NiAs-type CrTe (space group P6_3/mmc), (11-20) plane strained biaxially by +2.4% by SevenNet-l3i5 (machine-learned potential) -> strain-induced change in total energy 5.459 meV atom⁻¹, direction-averaged in-plane stress σ_ip (positive for tension) 1.548 GPa
CoRuAl2 (space group P4/mmm), uniaxial strain ε = -1.5% along [001] by MACE-MPA-0 (machine-learned potential) -> strain-induced change in total energy 2.796 meV atom⁻¹, uniaxial stress (+ tensile, − compressive) -4.864 GPa
cubic BaTiO3 (space group Pm-3m), -1% biaxial strain in the (111) plane by DFT-PBEsol -> strain-induced change in total energy 3.157 meV atom⁻¹, direction-averaged in-plane stress σ_ip (positive for tension) -4.199 GPa
HfZr3O8 (space group I-42m), ε_biax = -3.6% in the (001) plane, all other strains zero by DFT-PBE -> strain-induced change in total energy 56.05 meV atom⁻¹, direction-averaged in-plane stress σ_ip (positive for tension) -23.50 GPa